Al3 As2 P1 (Cmc2₁), -1.5% [010] uniaxial strain by PBEsol → volume 21.8 Å³/atom
Cu3 Ge2 Ni3 (R3m), at a pressure of 3 GPa by PBEsol → volume 11.4 Å³/atom